DFT results

- Be4CdTe5 [I-4m2], (1 0 0)-oriented surface, 8.1 Å thin film: DFT (PBEsol) electron affinity 3.62 eV
- AuBiTe, film, in (001) orientation,, about 10 Å thick, orientation given in the ordered crystal's axes, with indium in place of the outermost bismuth: HISS electron affinity 4.73 eV